DFT results

crystal	symmetry	case	functional	V/N [Å^3/atom]
Ba3Fe2Mn3O12	P-62m	-	PBE+U	15.3
Ni2CoIrSi4	Pm, #6	-	DFT (PBEsol)	12.4
SnSiC2	P3m1	-3% uniaxial strain along [1-100]	PET-MAD-S 1.6 (machine-learned potential)	12.9
NbP	I4_1md, #109	-	DFT (PBEsol)	15.6
NiAgAsCl	R3m, #160	under biaxial strain of +1.5% in the (0001) plane	DFT (PBEsol)	17.7
BaPbOS	R3m	-2% uniaxial strain along [0001]	MACE-MPA-0 (machine-learned potential)	24.8
Sn2CGe	Pm, #6	-	optB88-vdW	21.1
Co3PdMn2	P3m1	-	DFT (PBEsol)	11.2